DFT results

formula & symmetry & functional & result \\
\hline
K$_{2}$NaScBi$_{2}$ & Ibam, No. 72 & r2SCAN+rVV10 & m$_{e}$* along c 1.0 m0; electron effective mass along [010] 3.0 m0; electron effective mass along [100] 3.9 m0 \\
Ni$_{4}$Rh$_{5}$ & I4/mmm, No. 139 & r2SCAN & mean atomic volume 12.6 Å3/atom \\
CsLiTe$_{2}$ & I-42d, No. 122 & r2SCAN+rVV10 & mean atomic volume 40.4 Å3/atom \\
ScTi$_{5}$Sn$_{3}$ & P6$_{3}$/mcm, No. 193 & r2SCAN & magnetization M 0.00 μB/atom \\
Li$_{2}$MgMnBr$_{6}$ & R3, No. 146 & HSE06 & maximum absolute site-projected moment within Mn spheres 4.57 μ_B \\
Sr6Rh2Ag & P-31m & r2SCAN & abs. cross section per particle volume (small sphere in water, 400–700 nm) 40 μm²/μm³; abs. cross section per particle volume (small sphere in water, 700–1350 nm) 8.4 μm²/μm³ \\
Nb$_{2}$MoB$_{6}$ & P6/mmm, No. 191 & r2SCAN & interband part of Im ε(ω) at a photon energy of 3 eV 7.6; interband part of Im ε(ω) at a photon energy of 5 eV 9.3 \\
Rb$_{2}$SrCeS$_{4}$ & P2/m, No. 10 & r2SCAN + spin-orbit coupling & SOC-corrected r2SCAN band gap 1.00 eV \\